ordered K0.5Na0.5GeAs, (11-20) surface slab, about 8 Å thick / HSE / electron affinity 2.5 eV
rock-salt potassium bromide (Fm-3m), (001) surface, 9.8 Å film / r²SCAN / calculated electronic band gap 5.1 eV [measured: bulk KBr (NaCl structure, Fm-3m): band gap 7.49 eV]
monoclinic CuSn2GaO4 (C2/m), (100) surface, 5.6 Å film / r²SCAN+D3(BJ)-ATM / E_surf 0.4 J/m2
triclinic NbSe2IBr (P-1) / HSE12s (remark: doubtful) / directionally averaged hole effective mass (harmonic mean) 1.330 mₑ
tetragonal FePt4Zn (P4/mmm), (101) surface, 10.6 Å film / GGA-PBEsol / average nearest-neighbor distance ⟨dNN⟩ 2.585 Å / separation of the film's two opposite outermost atomic planes 9.500 Å / shortest nearest-neighbor distance 2.548 Å
Pd6Ge2As (P-62m) / rMS-RPBEl / DOS near EF (about ±0.2 eV) 0.194 states/eV per atom
trigonal Ta3TiV2C6 (P3m1), B replacing C (B_C) (site 2 of 6), 1 in 24 / r²SCAN (remark: doubtful: the cells may differ in a second way, such as a distortion that only some of them made, so their differences needn't come from the stated change) / ΔE_sub 0.6 eV
tetragonal ZrAgIn2 (P4/mmm), Hf replacing Zr (HfZr), 1 in 8 / r²SCAN / DOS near EF (about ±0.4 eV) 0.368 states/eV per atom
ZrTiSe2Te2, sheet / r²SCAN / a-axis lattice constant 3.784 Å / lattice constant b 13.16 Å / vertical distance between the top and bottom atoms 3.703 Å
trigonal Sr2CaO3 (P-3m1), (10-10) surface, 6.1 Å film / GGA-PBEsol / electron affinity 2.1 eV
Fe4Zn3, (001) surface slab, about 10 Å thick ({100} on the underlying cubic axes), with Hg for the outermost Zn / r²SCAN / WF 4.3 eV
MnPt7Ge2 (I4/mmm) / MACE-MPA-0 (machine-learned potential) (remark: without LO-TO splitting) / highest phonon wavenumber at q = 0 (without LO–TO splitting) 242 cm^-1